DFT results

CCSD(T)//ωB97X-D3(BJ) run on dissociative electron attachment to gas-phase SbFCl yielding SbF⁻ + Cl (remark: not checked against measurements) finished: reaction threshold energy from thermochemistry at 0 K = 1.99 eV
ωB97M-V//ωB97X-D3(BJ) run on gas-phase dissociation ZrF4(thf)⁺ (in loosely held pieces) → ZrF4⁺ + THF, thf: tetrahydrofuran (remark: not checked against measurements) finished: dissociation energy D_0 = 4.86 eV